Simulation summary

crystal; space group; case; functional; atomic volume [A^3/atom]
cubic Al1 Co2 Fe1; No. 225; under uniaxial strain of -2.4% in the [001] direction; HSE06 hybrid DFT; 11.4